Calculated properties

We ran r²SCAN on Na3P (trisodium phosphide) (space group Pmmn) and found that its formation energy from the elements is -0.42 eV/atom. When Na3P (Na3As type, P63/mmc) is measured, the formation enthalpy is -32 kcal/mol.